First-principles data

compound  symmetry  method  density [g/cm³]  energy above competing phases [meV/atom]  cohesive energy [eV/atom]  states at Fermi level [per eV per atom]
Sc12Co6Al  Im-3  r²SCAN  4.25  64  4.42  0.68